First-principles data

Ti2Rh5GaB2 (P4/mbm)
functional: r2SCAN
ω_p: 3.11 eV
v_F,rms: 3.15 ×10⁵ m/s
ρ_0λ product: 17.1 ×10⁻¹⁶ Ω m²
lowest free-carrier plasma energy: 1.14 eV
ħω_p (max): 5.14 eV
product of resistivity and electron mean free path along the most favourable axis: 6.58 ×10⁻¹⁶ Ω m²